First-principles data

r2SCAN meta-GGA run on amorphous gallium-zinc oxide (1:5 Ga:Zn), Zn atom (bonded to 4 O; 2.67 Å from the defect) at interstitial H (charge +1; as a hydroxyl; nearest metals Zn at 2.4 Å, Zn at 2.6 Å, Zn at 2.6 Å, Zn at 2.6 Å and Zn at 2.7 Å) (remark: not checked against measurements; a learned potential made the glass; without the cell's charged background, about 0.2 eV higher per unit of positive charge; with the core hole its sign may differ) finished: initial-state Zn 1s binding energy relative to the average for zinc in the defect-free film = 0.52 eV, initial-state Zn 1s core-level binding energy shift relative to the same atom in the defect-free structure = 0.24 eV
r2SCAN meta-GGA run on amorphous indium-zinc oxide (1:2 In:Zn), Zn atom (bonded to 4 O; 3.70 Å from the defect) at an O vacancy (charge 0; the missing O was bonded to 3 In and 1 Zn; nearest metals In at 1.2 Å, Zn at 2.1 Å, In at 2.3 Å, In at 3.1 Å and In at 3.2 Å) (remark: not checked against measurements; a learned potential made the glass; the structure isn't a minimum in HSE06; with the core hole its sign may differ) finished: initial-state Zn 1s binding energy relative to the average for zinc in the defect-free film = -0.28 eV, initial-state Zn 1s core-level binding energy shift relative to the same atom in the defect-free structure = -0.10 eV
r2SCAN meta-GGA run on amorphous 1:1:2 indium-gallium-zinc oxide, Zn atom (bonded to 4 O; 3.58 Å from the defect) at an O vacancy (charge +2; the missing O was bonded to 1 In and 3 Zn; nearest metals Zn at 2.0 Å, Zn at 2.0 Å, Zn at 2.3 Å, In at 2.4 Å and In at 3.3 Å) (remark: not checked against measurements; a learned potential made the glass; includes a lasting rearrangement of the glass; without the cell's charged background, about 0.2 eV higher per unit of positive charge; with the core hole its sign may differ) finished: initial-state Zn 1s binding energy relative to the average for zinc in the defect-free film = -0.04 eV, initial-state Zn 1s core-level binding energy shift relative to the same atom in the defect-free structure = 0.26 eV
r2SCAN meta-GGA run on low-density amorphous structure of InGaZnO₄ at 4.75 grams per cubic centimetre, Zn atom (with a share of the trapped electrons; neighbours O at 1.93, 1.94 and 2.03 Å; nearest metal In at 2.64 Å; 1.99 Å from the defect) at an O vacancy holding one H (charge -1; as H on metal; the missing O was bonded to 1 In, 1 Ga and 1 Zn; nearest metals In at 2.0 Å, Zn at 2.0 Å, Ga at 2.0 Å, Ga at 3.0 Å and Zn at 3.7 Å) (remark: not checked against measurements; a learned potential made the glass; it may ionize in a larger cell; metals trap two of the electrons, and in HSE06 such forms are almost never as stable as charge +1; without the cell's charged background, about 0.2 eV higher per unit of positive charge; with the core hole its sign may differ) finished: initial-state Zn 1s binding energy relative to the average for zinc in the defect-free film = -0.08 eV, initial-state Zn 1s core-level binding energy shift relative to the same atom in the defect-free structure = 0.44 eV
r2SCAN meta-GGA run on amorphous indium-zinc oxide (1:3 In:Zn), Zn atom (bonded to 4 O; 2.08 Å from the defect) at an O vacancy holding one H (charge -1; as H on metal; the missing O was bonded to 1 In and 3 Zn; nearest metals Zn at 1.5 Å, Zn at 2.0 Å, Zn at 2.1 Å, In at 2.1 Å and In at 3.5 Å) (remark: not checked against measurements; a learned potential made the glass; it may ionize in a larger cell; metals trap two of the electrons, and in HSE06 such forms are almost never as stable as charge +1; without the cell's charged background, about 0.2 eV higher per unit of positive charge; with the core hole its sign may differ) finished: initial-state Zn 1s binding energy relative to the average for zinc in the defect-free film = 0.40 eV, initial-state Zn 1s core-level binding energy shift relative to the same atom in the defect-free structure = 0.25 eV
r2SCAN meta-GGA run on amorphous gallium-zinc oxide (5:1 Ga:Zn), Zn atom (bonded to 5 O; 3.57 Å from the defect) at interstitial H (charge -1; as H on metal; nearest metals Ga at 1.6 Å, Ga at 2.5 Å, Ga at 2.8 Å, Ga at 3.0 Å and Ga at 3.3 Å) (remark: not checked against measurements; a learned potential made the glass; usually not the lowest form at this charge; without the cell's charged background, about 0.2 eV higher per unit of positive charge; with the core hole its sign may differ) finished: initial-state Zn 1s binding energy relative to the average for zinc in the defect-free film = -0.69 eV, initial-state Zn 1s core-level binding energy shift relative to the same atom in the defect-free structure = -0.64 eV
r2SCAN meta-GGA run on amorphous indium-zinc oxide (1:1 In:Zn), Zn atom (bonded to 5 O; 2.75 Å from the defect) at an O vacancy holding one H (charge +1; as H on metal; the missing O was bonded to 3 In and 1 Zn; nearest metals Zn at 1.9 Å, In at 2.2 Å, In at 2.6 Å, In at 2.7 Å and Zn at 2.7 Å) (remark: not checked against measurements; a learned potential made the glass; without the cell's charged background, about 0.2 eV higher per unit of positive charge; with the core hole its sign may differ) finished: initial-state Zn 1s binding energy relative to the average for zinc in the defect-free film = -0.21 eV, initial-state Zn 1s core-level binding energy shift relative to the same atom in the defect-free structure = 0.16 eV
r2SCAN meta-GGA run on amorphous indium-zinc oxide (1:5 In:Zn), Zn atom (bonded to 4 O; 2.45 Å from the defect) at interstitial H (charge +1; as a hydroxyl; nearest metals Zn at 2.4 Å, Zn at 2.4 Å, Zn at 2.4 Å, Zn at 2.5 Å and Zn at 2.5 Å) (remark: not checked against measurements; a learned potential made the glass; without the cell's charged background, about 0.2 eV higher per unit of positive charge; with the core hole its sign may differ) finished: initial-state Zn 1s binding energy relative to the average for zinc in the defect-free film = 0.36 eV, initial-state Zn 1s core-level binding energy shift relative to the same atom in the defect-free structure = 0.04 eV
r2SCAN meta-GGA run on amorphous gallium-zinc oxide (1:1 Ga:Zn), Zn atom (bonded to 3 O; 3.97 Å from the defect) at an O vacancy (charge 0; the missing O was bonded to 1 Ga and 3 Zn; nearest metals Ga at 1.6 Å, Zn at 1.8 Å, Zn at 2.5 Å, Zn at 2.7 Å and Ga at 3.6 Å) (remark: not checked against measurements; a learned potential made the glass; with the core hole its sign may differ) finished: initial-state Zn 1s binding energy relative to the average for zinc in the defect-free film = 0.18 eV, initial-state Zn 1s core-level binding energy shift relative to the same atom in the defect-free structure = -0.05 eV
r2SCAN meta-GGA run on amorphous 1:3:2 indium-gallium-zinc oxide, Zn atom (bonded to 4 O; 2.93 Å from the defect) at interstitial H (charge -1; as H on metal; nearest metals In at 1.8 Å, Zn at 2.2 Å, Zn at 2.9 Å, Zn at 2.9 Å and Ga at 3.1 Å) (remark: not checked against measurements; a learned potential made the glass; usually not the lowest form at this charge; includes a lasting rearrangement of the glass; without the cell's charged background, about 0.2 eV higher per unit of positive charge; with the core hole its sign may differ) finished: initial-state Zn 1s binding energy relative to the average for zinc in the defect-free film = 0.52 eV, initial-state Zn 1s core-level binding energy shift relative to the same atom in the defect-free structure = 0.01 eV
r2SCAN meta-GGA run on amorphous 1:3:6 indium-gallium-zinc oxide, Zn atom (bonded to 4 O; 3.55 Å from the defect) at an O vacancy holding one H (charge +1; as H on metal; the missing O was bonded to 1 In, 1 Ga and 1 Zn; nearest metals Ga at 2.0 Å, Zn at 2.3 Å, In at 2.7 Å, Zn at 3.3 Å and Zn at 3.5 Å) (remark: not checked against measurements; a learned potential made the glass; includes a lasting rearrangement of the glass; without the cell's charged background, about 0.2 eV higher per unit of positive charge; with the core hole its sign may differ) finished: initial-state Zn 1s binding energy relative to the average for zinc in the defect-free film = -0.75 eV, initial-state Zn 1s core-level binding energy shift relative to the same atom in the defect-free structure = -0.01 eV
r2SCAN meta-GGA run on amorphous 2:1:1 indium-gallium-zinc oxide, Zn atom (bonded to 4 O; 3.53 Å from the defect) at an O vacancy (charge 0; the missing O was bonded to 2 In, 1 Ga and 1 Zn; nearest metals Zn at 1.4 Å, In at 2.3 Å, In at 2.4 Å, Ga at 2.4 Å and Zn at 3.5 Å) (remark: not checked against measurements; a learned potential made the glass; it may ionize in a larger cell; with the core hole its sign may differ) finished: initial-state Zn 1s binding energy relative to the average for zinc in the defect-free film = -0.03 eV, initial-state Zn 1s core-level binding energy shift relative to the same atom in the defect-free structure = 0.15 eV
r2SCAN meta-GGA run on amorphous gallium-zinc oxide (1:2 Ga:Zn), Zn atom (with a share of the trapped electrons; neighbours O at 2.00, 2.02 and 2.07 Å; nearest metal Ga at 2.38 Å; 3.23 Å from the defect) at interstitial H (charge -1; as a hydroxyl; nearest metals Ga at 2.3 Å, Zn at 2.4 Å, Ga at 2.7 Å, Ga at 2.8 Å and Zn at 2.9 Å) (remark: not checked against measurements; a learned potential made the glass; metals trap two of the electrons, and in HSE06 such forms are almost never as stable as charge +1; without the cell's charged background, about 0.2 eV higher per unit of positive charge; with the core hole its sign may differ) finished: initial-state Zn 1s binding energy relative to the average for zinc in the defect-free film = 0.30 eV, initial-state Zn 1s core-level binding energy shift relative to the same atom in the defect-free structure = -0.09 eV
r2SCAN meta-GGA run on amorphous 4:2:3 indium-gallium-zinc oxide, Zn atom (neighbours O at 1.94, 1.97 and 1.99 Å; H at 1.70 Å; nearest metal In at 2.97 Å; 1.7 Å from the defect) at an O vacancy holding one H (charge +1; as H on metal; the missing O was bonded to 1 In, 1 Ga and 2 Zn; nearest metals Zn at 1.8 Å, Zn at 2.1 Å, In at 2.5 Å, Ga at 2.9 Å and Zn at 3.4 Å) (remark: not checked against measurements; a learned potential made the glass; without the cell's charged background, about 0.2 eV higher per unit of positive charge; with the core hole its sign may differ) finished: initial-state Zn 1s binding energy relative to the average for zinc in the defect-free film = 0.62 eV, initial-state Zn 1s core-level binding energy shift relative to the same atom in the defect-free structure = 0.72 eV
r2SCAN meta-GGA run on amorphous 3:1:2 indium-gallium-zinc oxide, Zn atom (bonded to 4 O; 3.64 Å from the defect) at an O vacancy (charge +2; the missing O was bonded to 1 In, 1 Ga and 2 Zn; nearest metals Zn at 2.0 Å, Zn at 2.3 Å, In at 2.6 Å, Ga at 2.6 Å and In at 3.3 Å) (remark: not checked against measurements; a learned potential made the glass; without the cell's charged background, about 0.2 eV higher per unit of positive charge; with the core hole its sign may differ) finished: initial-state Zn 1s binding energy relative to the average for zinc in the defect-free film = -0.57 eV, initial-state Zn 1s core-level binding energy shift relative to the same atom in the defect-free structure = -0.03 eV
r2SCAN meta-GGA run on amorphous 5:1:3 indium-gallium-zinc oxide, Zn atom (bonded to 4 O; 2.76 Å from the defect) at interstitial H (charge -1; as H on metal; nearest metals In at 1.8 Å, Zn at 1.9 Å, In at 2.7 Å, Zn at 2.8 Å and Zn at 3.6 Å) (remark: not checked against measurements; a learned potential made the glass; usually not the lowest form at this charge; without the cell's charged background, about 0.2 eV higher per unit of positive charge; with the core hole its sign may differ) finished: initial-state Zn 1s binding energy relative to the average for zinc in the defect-free film = -0.13 eV, initial-state Zn 1s core-level binding energy shift relative to the same atom in the defect-free structure = -0.11 eV